First-principles data

crystal & symmetry & system & method & remark & result \\
\hline
monoclinic HfO2 & P21/c & Sn on Hf's site next to interstitial O, charge 0, on the O site with 3 Hf at 2.04 to 2.14 Å, atom: Sn with 7 O at 2.04 to 2.23 Å, part of the defect & HSE06 ΔSCF on r²SCAN geometries & such values missed their lab check, which had only other elements & Sn 3d binding energy minus that of tin substituting for hafnium in charge state 0 0.19 eV \\
α-quartz SiO2 & P3221 & C on Si's site next to Sn on Si's site, charge 0, atom: Sn with 4 O at 1.92 to 1.95 Å, part of the defect & PBEsol ΔSCF on r²SCAN geometries & such values missed their lab check, which had only other elements & Sn 3d binding energy minus that of tin substituting for silicon in charge state 0 0.13 eV \\
amorphous Al2O3 on SnO(001) & - & Sn atom (bonded to 4 O at 2.21 to 2.29 Å; 1.7 Å into the SnO from the interface) in a stack & PBEsol ΔSCF on HSE06+D3(BJ) geometries & atoms' shifts narrowly missed their lab check; one small model of the interface & ΔBE(Sn 3d) vs. the SnO interior mean 0.12 eV; initial-state contribution to the Sn 3d core-level shift relative to the mean line inside the SnO -0.15 eV; electronic relaxation contribution to the Sn 3d BE shift from the average over interior tin atoms of the SnO 0.27 eV \\
rutile SnO$_{2}$ & P4$_{2}$/mnm, no. 136 & $\mathrm{In_{Sn}}$ defect, charge -1, atom: Sn with 6 O at 2.03 to 2.08 Å, 3.2 Å from the defect & HSE06 ΔSCF on r²SCAN geometries & such values missed their lab check, which had only other elements & Sn 3d binding energy shift with respect to the pristine bulk -0.52 eV \\
Si-I & - & $\mathrm{Sn_{Si}}$–$\mathrm{Zn_{Si}}$ pair, charge -2, atom: Sn with 1 Zn at 2.52 Å and 3 Si at 2.54 Å, part of the defect & r²SCAN ΔSCF & such values missed their lab check, which had only other elements; one k-point can split like atoms by about 0.3 eV & Sn 3d binding energy minus that of tin substituting for silicon in charge state 0 -1.19 eV; initial-state contribution to the Sn 3d core-level shift relative to substitutional Sn on the Si site in charge state 0 -1.14 eV; final-state screening term in ΔE$_{B}$(Sn 3d) relative to Sn_Si(q = 0) -0.05 eV \\
B4 ZnO & - & $\mathrm{Sn_{Zn}}$–$\mathrm{Sn_{Zn}}$ pair, charge +2, atom: Sn with 4 O at 2.02 to 2.15 Å, part of the defect & PBEsol ΔSCF on r²SCAN geometries & such values missed their lab check, which had only other elements; less sure, as charge may have moved towards the hole & Sn 3d binding energy minus that of tin substituting for zinc in charge state +2 -0.74 eV \\
InGaZnO$_{4}$ & P2/m, no. 10 & $\mathrm{Al_{Ga}}$–$\mathrm{Sn_{In}}$ pair, Ga and Zn ordered in rows, charge +1, on the In site with 6 O at 2.17 to 2.23 Å, atom: Sn with 6 O at 2.08 to 2.14 Å, part of the defect & HSE06 ΔSCF on r²SCAN geometries & such values missed their lab check, which had only other elements & Sn 3d binding energy minus that of tin substituting for gallium in charge state +1 -0.32 eV \\
diamond (C) & - & $\mathrm{O_{C}}$–$\mathrm{Sn_{C}}$ pair, charge -2, atom: Sn with 1 O at 1.82 Å and 7 C at 1.93 to 2.55 Å, part of the defect & r²SCAN ΔSCF & such values missed their lab check, which had only other elements & Sn 3d binding energy minus that of tin substituting for carbon in charge state 0 -2.48 eV; initial-state contribution to the Sn 3d core-level shift relative to substitutional Sn on the C site in charge state 0 -2.58 eV; final-state screening term in ΔE$_{B}$(Sn 3d) relative to Sn_C(q = 0) 0.10 eV \\